Calculated properties

bare Ru(0001), S atom (bonded to 3 Ru of the surface) of adsorbed atomic S, coverage 0.99 per nm²
functional: r²SCAN ΔSCF on r²SCAN+rVV10 geometries
Fermi-referenced S 2p3/2 XPS binding energy calibrated to a single measured peak: 161.50 eV

OH⁻-induced splitting of the Hf–O bond in a water-solvated hafnium silicate cluster (HfF3-OSi(OH)3), 3 additional explicit water molecules, 1 M etchant, hydrolysis
functional: LC-ωPBE-D3(BJ)/SMD//B3LYP-D4
remark: this method missed its lab check; rough, as its top isn't a saddle; the metal has fewer neighbors than in many solids, so may react far more easily than its film; the metal may hold too few waters; ωB97M-V's barriers on metals are below measured ones; forms with a further bridge, which can be much lower, were left out
Δ‡G at 25 °C (greatest increase from the reactants or any preceding local minimum): 55.6 kJ mol⁻¹
base-10 logarithm of the per-bond Eyring rate in s⁻¹ at 25 °C and an etchant concentration of 1 mol L⁻¹: 3.1